DFT results

Task: estimate the r2SCAN+rVV10 result for F-adsorbed Rh(111) (θ = 4.0 F/nm², initially adsorbate-free surface) (A = 0.75 nm² per surface cell) (remark: from a provisional projection; r2SCAN+rVV10's magnetism here may be an artefact).
Answer: initial-state average ICOHP of the back bonds to Rh left unbroken, for surface Rh that gains 1 added F neighbors -1.27 eV and bond-averaged ICOHP for intact back bonds from surface Rh with 1 added F to neighboring Rh, after modification -1.21 eV